When ZnSb2O4 (space group Pnma) is calculated with r2SCAN+rVV10, the mean surface energy of the equilibrium shape is 0.49 J/m², the share of the equilibrium shape on its main form of face is 49 %, the flatness of the equilibrium shape is 1.05, the elongation of the equilibrium shape is 2.1 and the formation energy of a 5 nm particle is -1.409 eV per atom.